Simulation summary

At the Vashishta (force field) level, 2H-SiC (P63mc) (+1.5% biaxial strain in the (0001) plane, other dimensions held) shows an energy relative to the unstrained cell of 7.744 meV/atom and a mean in-plane stress, positive in tension of 7.787 GPa. At the LDA level, hexagonal VSSe (P-6m2) (-1% biaxial strain in the (0001) plane) shows a density of states within about 0.2 eV of the Fermi level of 0.855 states/eV per atom, a spin polarisation near the Fermi level of -10.28 % and a largest spin moment on one atom of 0.489 μB. According to AM05, monoclinic intermetallic TaWMo6 (Pm) (-0.5% biaxial strain in the (001) plane) has a density of states within about 0.2 eV of the Fermi level of 0.541 states/eV per atom. According to r2SCAN, rhombohedral HfTa2WC4 (hafnium tantalum tungsten carbide) (R3m) (-3% biaxial strain in the (0001) plane, other dimensions held) has a density of states within about 0.4 eV of the Fermi level of 0.275 states/eV per atom, an energy relative to the unstrained cell of 53.30 meV/atom and a mean in-plane stress, positive in tension of -26.96 GPa. According to PBE, orthorhombic In2GaAlAs4 (indium gallium aluminum arsenide) (Pmm2) (-2.4% biaxial strain in the (100) plane, other dimensions held) has a hole mass (harmonic mean over directions) of 0.114 m_e. At the rev-vdW-DF2 level, rhombohedral MnBi2Se2Te2 (R3m) (+1% biaxial strain in the (0001) plane) shows a volume of 29 Å³ per atom. According to PW91, hexagonal HfFe6Si6 (hafnium iron silicide) (P6/mmm) (remark: not the ground state) has a magnetic moment of 0.6 μB per atom. At the SevenNet-l3i5+D3(BJ) (machine-learned potential) level, MnFe2Al (R-3m) (+2% biaxial strain in the (11-20) plane) shows a volume of 11 Å³ per atom. According to GFN1-xTB (tight binding), orthorhombic InGa2As3 (indium gallium arsenide) (Imm2) (+1% biaxial strain in the (010) plane, other dimensions held) (remark: without LO-TO splitting) has a highest zone-center phonon of 244 cm⁻¹. At the MACE-MPA-0 (machine-learned potential) level, cubic LaFeO3 (lanthanum ferrite) (Pm-3m) (at 3 GPa) shows an enthalpy relative to the R-3c structure of 86.61 meV/atom. At the r2SCAN level, orthorhombic Cs3Mn2CrF12 (cesium manganese chromium fluoride) (Amm2) shows a computed band gap of 0.0 eV. According to MACE-MPA-0+D3(BJ) (machine-learned potential), orthorhombic Pb2ZrTiO6 (PZT 50/50) (Pmm2) (+1.5% shear strain between [001] and [100]) has an energy relative to the unstrained cell of -0.286 meV/atom and a shear stress of -0.014 GPa.